DFT results

Task: estimate the r²SCAN result for AgCr2F7 (Pnma).
Answer: magnetization M 0.00 μB per atom

Q: What does r²SCAN give for ScZrC2 (R-3m)?
A: The magnetization M is 0.00 μB per atom.

Task: estimate the r²SCAN result for MnRhTe4 (P21/m) (remark: the magnetic order is undecided).
Answer: magnetization M 0.58 μB per atom

Task: estimate the r²SCAN result for MgHf2O5 (Cmcm).
Answer: magnetization M 0.00 μB per atom